amorphous Si3N4 with 4.3 NH2 and 4.3 NH per nm², carrying the product of N-H* + Ru(acac)2(CO)2 → N-Ru(acac)(CO)2* + Hacac, reaction Ru(acac)(CO)2* + H2 → RuH(CO)2* + Hacac, 2.33 nm² periodic slab model; HSE06-D3(BJ)//r2SCAN+rVV10 (remark: not checked against measurements; its edge-sharing tetrahedra may be unusually reactive; one patch of a glass that a learned potential made; the precursor's own reaction is doubtful; the slab has a lower form); activation barrier relative to the adsorbed state 1.02 eV; transition-state energy referenced to the reactants at infinite separation 0.58 eV; energy of the adsorbed products relative to the separated reactants -0.21 eV; ΔE, separated reactants → separated products 0.01 eV; desorption energy of the gaseous by-product 0.22 eV
clean (111) facet of Cu, reaction MoO2(acac)2 → MoO2(acac)* + acac* (MoO2(acac)2 = bis(acetylacetonato)dioxomolybdenum), 1.48 nm² periodic slab model; r2SCAN+rVV10 (remark: not checked against measurements); ΔE, separated reactants → adsorbed products, annealed surface -1.71 eV